Simulation summary

Calculations on a Zn atom (bonded to 4 O; 2.90 Å from the defect) at an O vacancy (charge 0; the missing O was bonded to 3 In; nearest metals In at 1.9 Å, In at 2.0 Å, In at 2.1 Å, Zn at 2.9 Å and Ga at 3.4 Å) in amorphous InGaZnO4 (cooled at 3 K/ps) with r²SCAN (remark: such values missed their lab check; a learned potential made the glass) yield a ⁶⁷Zn quadrupole coupling constant (C_Q) of 18.2 MHz and an electric field gradient asymmetry parameter of 0.62.
Calculations on the reaction O-[C4H12NSi]* + Ru(EtCp)(dmpd) → O-Ru(EtCp)* + [C4H12NSi]dmpd (Ru(EtCp)(dmpd) = (2,4-dimethylpentadienyl)(ethylcyclopentadienyl)ruthenium) at a full inhibitor layer of bis(dimethylamino)dimethylsilane (bound by SiMe2(NMe2)2 + H* → SiC4H12N* + C2H7N; 2.1 per nm²), less one molecule per cell, on amorphous SiO2 with 4.1 OH per nm² (1.45 nm² cell) with ωB97M-V//r²SCAN+rVV10 (remark: not checked against measurements; from a constrained structure, not a true saddle; one patch of a glass that a learned potential made; the reference layer relaxed to a lower form; the slab has a lower form) yield an ETS relative to the separated reactants of 2.85 eV and a barrier height measured from the adsorbed state of 3.85 eV.
With HSE06 (relaxed in HSE06), we obtain for interstitial O in amorphous In-Ga-Zn oxide (In:Ga:Zn = 2:1:3) (at a site where it rests at charge 0 as a peroxide ion, with O bonded to Zn at 1.90 Å, Zn at 2.05 Å, and O bonded to Zn at 2.08 Å, Zn at 2.12 Å, In at 2.14 Å) (remark: a learned potential made the glass; not checked against measurements, and a related check on crystals missed; the RPA puts such levels lower in energy; one site in one model) a (0/2-) transition level below the conduction band of 1.01 eV.
With PBEsol + SOC + Landauer transport, we obtain for the Σ25 (710)[001] symmetric tilt grain boundary in bcc W (remark: the same calculation in r2SCAN missed its lab check) a RA product of 0.802 fΩ m², an average probability of electron reflection of 39.5 % and an area-normalized Landauer conductance of 0.4925 ×10¹⁵ S/m².
With r²SCAN+rVV10, we obtain for a substrate-free HfO2 film 6 cation layers thick, cut parallel to the (001) plane of the monoclinic P21/c crystal (under +1.5% biaxial strain, clean surfaces) (remark: the same calculation in HSE06 missed its lab check; the k-mesh can miss a band edge) a bulk-referenced ionization potential (average of the two surfaces) of 7.67 eV.
With r²SCAN, we obtain for an O atom (bonded to 2 In and 2 Ga; 3.09 Å from the defect) at interstitial H (charge -1; as H on metal; nearest metals In at 1.8 Å, Ga at 2.1 Å, In at 2.3 Å, Ga at 3.3 Å and In at 3.4 Å) in amorphous ternary oxide containing indium and gallium in a mole ratio of 1 to 1 (remark: not checked against measurements; a learned potential made the glass; usually not the lowest form at this charge; without the cell's charged background, about 0.2 eV higher per unit of positive charge; with the core hole its sign may differ) an initial-state O 1s binding energy relative to the average for oxygen in the defect-free film of -0.34 eV and a defect-induced initial-state shift in the O 1s binding energy of the same atom of -0.13 eV.
With transition-state theory on r²SCAN+rVV10 (no better than guessing on published processes), we obtain for the initial uptake of bis(ethylcyclopentadienyl)ruthenium after the inhibitor aniline (100 Pa; a layer with a one-molecule gap in each cell wherever it stays) on clean W(110) vs. SiOCH modelled as methylated a-SiO2 with 2.8 Si-CH3/nm² and 1.4 OH/nm² (under 10 Pa of precursor) (remark: this method missed its lab check on sticking probabilities; first steps on ideal surfaces, not a film's selectivity; one patch of a glass that a learned potential made; the slab may have a lower form; this approach missed its lab check on selectivity; uptake on SiOCH is rough; uptake on W(110) may be too high) a log10 of the uptake rate ratio of W(110) to SiOCH at 250 °C of 18.6 and a log10 of the uptake rate ratio of W(110) to SiOCH at 350 °C of 15.6.
Calculations on CH2NCH2 adsorbed on TiN(100) exposing both N and Ti atoms with rev-vdW-DF2 yield a q_ads (Bader) of -0.58 e, a work function change upon adsorption at one adsorbate per 1.07 nm² of 0.14 eV and an upper end of the adsorbate's harmonic vibrational spectrum of 3083 cm^-1.
With ωB97X-D3(BJ), we obtain for the gas-phase reaction HfCl4 + Si(OCH3)(OSiH3)3 → Hf(OSi(OSiH3)3)Cl3 + CH3Cl (second reactant: a molecular model of a methoxy group; surface modeled: silica) (remark: another of the model's groups binds in the highest saddle, which may lie too low) a ΔS‡ (298 K, 1 bar, singlet path, vs. separated reactants) of -227.8 J/(mol K) and a ΔE_ZPE (singlet TS minus separated reactants) of -0.5 kJ mol⁻¹.
With harmonic transition-state theory on optB88-vdW//rev-vdW-DF2, we obtain for NH3(ads) → NH2(ads) + H(ads) on Ru(10-15) at a C2H5 precoverage of 5.9 nm⁻² (A = 1.35 nm²) (remark: the same calculation in rev-vdW-DF2 missed its lab check on clean surfaces' barriers; the layer rearranges into a lower form than its reference; the layer has a lower arrangement that the search missed; the layer rearranges into a higher form than its reference, and a lower one may exist; the search may have missed a lower arrangement of the layer) a common logarithm of the rate constant of the back reaction in s⁻¹ per site, at 300 °C and unit coverages of 2.0.
With rev-vdW-DF2, we obtain for the reaction MoH2(cyclo[CCHCHCHCH])(Cp)* → MoH2(Cp)* + cyclo[CCHCHCHCH]* on Mo(111) (remark: this method missed its lab check) a forward activation barrier from the adsorbed reactant of 0.50 eV.
Calculations on Ce-doped monoclinic HfO2 (P21/c) with 6.25% of cation sites substituted (epitaxial constraint: polar phase (111), biaxial strain +2%, orientation of lowest energy for this phase, 1 SQS, Hf30Ce2O64) with PBEsol (remark: not checked against measurements) yield an energy relative to the polar orthorhombic Pca2_1 film of -11.9 meV per formula unit.
With RPBE, we obtain for the Σ29 (423)[11-2] coincidence site lattice symmetric tilt boundary in fcc copper (remark: not checked against measurements) a W_sep of 1.79 J/m².
With optB88-vdW//rev-vdW-DF2, we obtain for the reaction AlH(CH3)* → AlH* + CH3* on Al/Sc-terminated Al3Sc(111) (remark: this method puts whole depositions too far uphill) a surface reaction energy ΔE, each adsorbate in its own cell of 0.49 eV.
With ωB97X-D3(BJ), we obtain for the reactant complex of the gas-phase abstraction In(CH3)3 + Cl → In(CH2)(CH3)2 + HCl (doublet) a C-H bond length (bond that breaks during the reaction) of 1.09 Å, a carbon-hydrogen bond order from Mayer analysis for the bond that the reaction breaks of 0.96, a d(Cl–H) for the bond formed by the reaction of 3.37 Å and a MBO(Cl–H) for the bond formed during the reaction of 0.00.
Calculations on the gas-phase dissociative ionization e⁻ + Rh(thd)(CO)2 → Rh(CO)2⁺ + thd + 2 e⁻ (thd: 2,2,6,6-tetramethyl-3,5-heptanedionato) with B2GP-PLYP-D3(BJ)//ωB97X-D3(BJ) (remark: not checked against measurements; a ground state's spin is unsure) yield a 0 K thermochemical threshold energy of 12.43 eV.
With rev-vdW-DF2, we obtain for the H2 adsorbate on the NiAl(110) slab with mixed Al–Ni termination and a pre-existing Cl adlayer of 8.5 atoms/nm² (A = 0.94 nm²) a H–H bond length in the adsorbate of 0.75 Å.
With scalar-relativistic PBE0, we obtain for a two-atom system of uncharged C and Cd in free space (head-on impact, CM-frame energies, lowest electronic state obtained) (remark: not checked against measurements) a minimum interatomic separation R_min in a collision at 1000 eV of 0.4174 Å and a minimum interatomic separation R_min in a collision at 3000 eV of 0.2676 Å.
With transition-state theory on rev-vdW-DF2//r²SCAN+rVV10, we obtain for the reaction [C6H5N]H* + Mo(NtBu)2(NMe2)2 → [C6H5N]Mo(NtBu)2(NMe2)* + HNMe2 (Mo(NtBu)2(NMe2)2 = bis(tert-butylimido)bis(dimethylamido)molybdenum) at a full inhibitor layer of aniline (bound by aniline + OH* → C6H6N* + H2O; 4.5 per nm²), less one molecule per cell, on non-crystalline Al2O3 with 7.2 surface OH groups per square nanometer (10 Pa gas pressure, 1.11 nm² cell) (remark: not checked against measurements; crowded by its periodic images; one patch of a glass that a learned potential made; the slab has a lower form; with estimated vibrations) an Arrhenius activation energy Ea with the adsorbed state as initial state, T = 250 °C of 2.86 eV and a log10 k_fwd (k_fwd in s⁻¹, adsorbed reactant) at 250 °C of -17.4.
With PBE0-D3(BJ), we obtain for the gas-phase reaction GeCl4 → GeCl3 + Cl a reaction enthalpy for bond cleavage at 298 K of 362.4 kJ mol⁻¹ and a reaction entropy at 298 K and 1 bar of 153 J/(mol K).
With ωB97M-V/SMD//B3LYP-D4, we obtain for the aqueous cleavage of the Si-H bond of Si(SiH3)3-H (a cluster model of silicon) by OH⁻ with N(CH3)4⁺ (3 more waters included explicitly, 1 mol dm⁻³ etchant with its components already associated, proceeds associatively) (remark: this method missed its lab check) a gas-phase ΔEel part of the activation Gibbs energy at 25 °C of -28.4 kJ mol⁻¹, an implicit solvation term in ΔG‡ (25 °C) of 56.7 kJ mol⁻¹, a ZPE contribution to ΔG‡ at 25 °C of -8.1 kJ mol⁻¹, a finite-temperature enthalpy correction to the Gibbs free energy barrier (without ZPVE) at 25 °C of 0.5 kJ mol⁻¹ and a −TΔS‡ at 25 °C of 54.2 kJ mol⁻¹.
Calculations on P42/nmc-phase ZrO2 whose cation sites are 3.12% Ba and whose O sites are 1.56% vacant, the vacancies compensating the dopant (stress-free, Zr31BaO63 SQS supercell, one configuration) with r²SCAN+rVV10 (remark: not checked against measurements) yield a theoretical Eg (counting any defect levels) of 4.41 eV.
With ωB97M-V/SMD//B3LYP-D4, we obtain for the aqueous scission of the scandium–oxygen bond in Sc(OH)2(H2O)-OSc(OH)2(H2O) (a molecular model for Sc2O3) by HF in the presence of H3O⁺ (1 M pre-complexed etchant, +3 explicit H2O, new metal-ligand bond forms first) (remark: this method missed its lab check; includes the metal's uptake of water; the metal may hold too few waters; forms with a further bridge, which can be much lower, were left out) an electronic complexation energy (reactant complex minus separated reactants) of -255.0 kJ mol⁻¹, a ΔE_elec of TS1 (Sc-F formation) vs. separated reactants of -214.4 kJ mol⁻¹, a relative electronic energy of the intermediate with the bond uncleaved and a new ligand other than water at the metal center (separated reactants = 0) of -286.1 kJ mol⁻¹, an electronic energy of the second transition state (Sc–O bond breaking) with respect to the isolated reactants of -231.7 kJ mol⁻¹ and an electronic energy ΔE of the product complex referenced to the free reactants of -241.6 kJ mol⁻¹.
With HSE06, we obtain for Hf on Se's site in free-standing monolayer 1T-HfSe2 (remark: the same atoms are lower as another defect; the spin is unsure; may be a broken-symmetry spin state; such sites, shapes and spins missed their lab check) a net spin polarization N_↑ − N_↓ in the 0 charge state of 0.0 μB.
Calculations on a two-atom system of uncharged Ca and Sb in free space (lowest electronic state found, relative to the separated-atom limit) with scalar-relativistic PBE0 (remark: not checked against measurements) yield an E_int at R = 0.25 Å of 10495.0 eV, an E_int at R = 0.3 Å of 6880.6 eV, an E_int at R = 0.35 Å of 4639.9 eV, an E_int at R = 0.4 Å of 3259.5 eV, an E_int at R = 0.45 Å of 2368.9 eV and an E_int at R = 0.5 Å of 1774.1 eV.
With r²SCAN+rVV10, we obtain for the reaction Al-O + H2O → Al-OH + H-O of one molecule with one Al-O bond in Al3O3N (amorphous) (one representative bond, length 1.72 Å, reacting Al center with 3 O and 1 N neighbors, departing O with 3 Al at 109° and 144° relative to the bond) (remark: this method missed its lab check on reaction energies; a learned potential made the glass; other bonds change too; the search is unsure in glasses with a metal; the attacked bond doesn't fully break; includes a lasting rearrangement of the glass) a reaction energy ΔE referenced to the isolated molecule and the bare glass, negative if favorable of 0.84 eV.
With PBE0-D3(BJ)//ωB97X-D3(BJ), we obtain for the gas-phase dissociative electron attachment e⁻ + ZnEt(iBu) → ZnEt + iBu⁻ (remark: not checked against measurements) a 0 K thermochemical threshold energy of 2.85 eV.
With PBEsol (partly with r²SCAN force constants) + T-matrix and Boltzmann transport, we obtain for S on P's site in zinc-blende AlP [F-43m] (charge +1, no free-carrier scattering, 1e20 defects/cm³) (remark: the same calculation in r2SCAN missed its lab check on dopants that give free carriers; the defect's scattering is probably a little low) a lattice thermal conductivity at room temperature with defect scattering from force-constant changes only of 78.3 W m⁻¹ K⁻¹.
With transition-state theory on rev-vdW-DF2//r²SCAN+rVV10, we obtain for the reaction Ge-H* + AsH3 → Ge-AsH2* + H2 on Si0.5Ge0.5(100)-(2×1), with one H on each dimer atom (1.22 nm² cell, gas at 10 Pa) (remark: this method missed its lab check on sticking probabilities; one random arrangement of the alloy; with estimated vibrations) an Arrhenius activation energy Ea with the adsorbed state as initial state, T = 250 °C of 1.60 eV, a log10 k_fwd (k_fwd in s⁻¹, adsorbed reactant) at 250 °C of -3.3, a common logarithm of the rate coefficient for the reverse process (per second) at 250 °C of -4.8 and a log10 of the reactive uptake coefficient at 250 °C of -16.7.
With HSE06, we obtain for Pt2Te3 [R-3m] (r2SCAN-relaxed structure) (remark: without dispersion, so weakly bound layers or chains may lie too far apart) a vF (Fermi-surface average) of 6.97 ×10⁵ m/s.
Calculations on the reaction Ti(N(CH3)2)* → Ti* + N(CH3)2* on Si-terminated C49-TiSi2(021) (axes a < c < b) with rev-vdW-DF2 (remark: this method puts whole depositions too far uphill) yield a surface reaction energy ΔE, each adsorbate in its own cell of 0.23 eV.
With r²SCAN+rVV10, we obtain for the etch step (*N)2(*NH)SiF + FNO(g) → (*N)2SiF2 + *NH(NO) (FNO breaking the Si-N back bond (to *NH)) on β-phase Si3N4(0001) with mixed surface termination, 6.0 NH2 plus 6.0 NH per nm² (cell area 1.50 nm²) a zero-point correction to the activation barrier from the adsorbed state of 0.02 eV, a zero-point energy correction to the transition-state energy, relative to the separated reactants of 0.05 eV, a ZPE contribution to the adsorption energy of the unreacted adsorbed state of 0.03 eV and a zero-point vibrational energy correction to the reaction energy, separated reactants to product of 0.09 eV.